Calculated properties

| crystal | system | method | remark | result |
|---|---|---|---|---|
| slab model of the monoclinic Hf<sub>0.5</sub>Zr<sub>0.5</sub>O<sub>2</sub> (110) surface (P21/c, free-standing, 8 cation layers) | hafnium planes alternating with zirconium planes, each surface carrying 1 NH in place of 1 O per 38 Å² cell | HSE06 on r2SCAN+rVV10 geometries | not checked against measurements; sensitive to the arrangement of H | size of the vacuum-level shift from one face to the other 0.04 eV; shift in bulk-based ionization potential from the bare-slab value (averaged over both surfaces) -0.28 eV |
| the gas-phase abstraction Ir(acac)(CO)2 + NH2 → Ir(CH3C(O)CHC(CH2)O)(CO)2 + NH3 | acac: acetylacetonate | r2SCAN-D4//ωB97X-D3(BJ) | the same calculation in ωB97M-V missed its lab check on activation energies | enthalpy barrier at 298 K with respect to the free reactants on the doublet potential energy surface 1.3 kJ mol⁻¹ |
| ZrO<sub>2</sub>:Ge (polar orthorhombic, Pca2_1) with Ge on 6.25% of cation sites and 3.12% of O sites vacant, the vacancies uncompensated | unstressed, one Zr<sub>30</sub>Ge<sub>2</sub>O<sub>62</sub> special quasi-random structure, single-domain, long axis labelled 1, positive 3 along the polarization relative to the fluorite parent phase | HSE06 | not checked against measurements; functionals disagree widely | piezoelectric tensor element e33 -1.34 C/m2 |
| electron attachment to an isolated AsO(OH) molecule with dissociation into neutral AsO and the OH⁻ anion | - | r2SCAN-D4//ωB97X-D3(BJ) | not checked against measurements | minimum energy thermochemically required for the reaction at 0 K 2.29 eV |